Computed values

[r2SCAN] Cd6S2Se3Te (P31m), (10-10) surface, 12.9 Å film: electron affinity = 4.2 eV
[r2SCAN] SrCoAsO6 (P312), (11-20) surface, 4.9 Å film: electron affinity = 6.2 eV
[HISS+SOC] AlGaNSb (010) (Cc, #9), 7.5 Å thick layer: electron affinity = 3.4 eV
[HSE06] SnSrS2 (100) (P21/m, #11), 4.2 Å thick layer: electron affinity = 2.1 eV
[revTPSS] PoHgSe2 (C2/m), sheet, 4 layers: electron affinity = 4.4 eV
[r2SCAN] CaAgBi (P63mc), (10-10) surface, 4.2 Å film: electron affinity = 3.5 eV
[optB88-vdW] RbLiTeCl6 (P312), (11-20) surface, 9.9 Å film: electron affinity = 4.8 eV
[PBEsol] BiF2Cl, slab cut parallel to the (001) plane, slab thickness of about 14 Å, indexed in the ordered cell, F atoms nearest the surface replaced with H: electron affinity = 4.0 eV
[SCAN+rVV10] RhAsP (100) (P21/c, #14), 10.9 Å thick layer: electron affinity = 5.2 eV
[vdW-DF3-opt1] Sc2S3 (scandium(III) sulfide) (Fddd, #70), (010) slab, 7.7 Å thick layer: electron affinity = 4.5 eV
[PBEsol] HfCs2Cl4Br2 (001) (C2/m, #12), 12.2 Å thick layer: electron affinity = 2.7 eV
[LDA] InAl3P2As2 (Cm), (010) surface, 4.0 Å film: electron affinity = 3.8 eV